Computed values

C15H8O2NF3 (11-1) surface (Cc); r2SCAN+rVV10; surface energy: 0.12 J/m2
KSrCl3 (R-3), (10-14) surface; r2SCAN+rVV10; surface energy: 0.27 J/m2
CuCrZrSe4 (001) surface (Imma); r2SCAN meta-GGA; surface energy: 0.52 J/m2
Ba2Ag2O5 (011) surface (Pna21); r2SCAN+U+rVV10; surface energy: 0.75 J/m2
NaCaP (331) surface (F-43m); r2SCAN meta-GGA (remark: may be polar); surface energy: 0.64 J/m2
NbRhSb (111) surface (F-43m); r2SCAN meta-GGA; surface energy: 1.10 J/m2
antiperovskite Mg3SbN (210) surface; r2SCAN meta-GGA; surface energy: 1.11 J/m2
KHS3 (10-1) surface (P21); r2SCAN+rVV10; surface energy: 0.32 J/m2
Ba2Ta5O9 (001) surface (P4/mmm); r2SCAN meta-GGA; surface energy: 1.15 J/m2
Ag3ZrTe4 (100) surface (Pm); r2SCAN meta-GGA; surface energy: 0.14 J/m2
GdCo2B6 (110) surface (Immm); r2SCAN meta-GGA; surface energy: 2.21 J/m2
LaNiIn4 (130) surface (Cmcm), NSP calculation; r2SCAN meta-GGA; surface energy: 0.90 J/m2
MgSiAsP (11-1) surface (Cc); r2SCAN+rVV10; surface energy: 1.03 J/m2
Ca2ZrF8 (I-42m), (110) surface; r2SCAN meta-GGA; surface energy: 0.52 J/m2
Cd5Te4Se (I-4), (132) surface; r2SCAN+rVV10; surface energy: 0.39 J/m2
ZrCrMn (10-1) surface (Pm); r2SCAN meta-GGA; surface energy: 2.02 J/m2
Ti5TaOs4 (11-26) surface (R-3m); r2SCAN meta-GGA; surface energy: 2.92 J/m2
Zn4BeS5 (120) surface (I-4); r2SCAN meta-GGA; surface energy: 0.56 J/m2
Y3Ag (120) surface (Pnma); r2SCAN meta-GGA; surface energy: 1.15 J/m2
CaBeSbH (11-22) surface (P3m1); r2SCAN meta-GGA; surface energy: 0.80 J/m2
MoCoAs (210) surface (Pnma); r2SCAN meta-GGA; surface energy: 1.56 J/m2
FePd5As (001) surface (P4/mmm); r2SCAN meta-GGA; surface energy: 1.33 J/m2
AgSn2Te3 (01-11) surface (P-3m1); r2SCAN meta-GGA; surface energy: 0.30 J/m2
α-BaTi(PO4)2 (201) surface; r2SCAN meta-GGA; surface energy: 0.76 J/m2